Calculations on ordered Si₀.₂₅Ge₀.₇₅ (space group P3m1) with GFN1-xTB (tight binding) yield a mean atomic volume of 23.6 Å3/atom.
Calculations on AgCd₂InS₄ (space group I4̄2m) with LMBJ yield a CBM effective mass of 0.24 m_0.
Calculations on Ga4NP3 (space group P3m1) with GGA-PBEsol yield a mean atomic volume of 17.8 Å3/atom.
Calculations on MnCo₂In (space group Fm3̄m) with MACE-MPA-0 (machine-learned potential) yield a ΔH_f of 0.05 eV atom⁻¹.